Simulation summary

PBEsol predicts that a (001) slab of FeSb₂ (No. 58) (4.7 Å thick) (remark: doubtful) has a work function of 4.39 eV. rev-vdW-DF2 predicts that a (0001) slab of LiHg₃ (No. 194) (7.1 Å thick) has a work function of 4.26 eV. LDA predicts that the (110) surface of YAlSi (Cmcm) (7.5 Å film) has a work function of 4.11 eV. LDA predicts that a nanosheet of HfTe₂ (No. 164) (5 monolayers) has a work function of 5.03 eV.